crystal, symmetry, case, theory, calculated band gap [eV]
orthorhombic Ag3AuCu2Sn2, Amm2, at 10 GPa, PBE+D3, 0.0
rhombohedral Mg2GeSiO6, R3, "(0001) in-plane biaxial strain of +1%, no out-of-plane cell relaxation", DFT (PBE), 4.4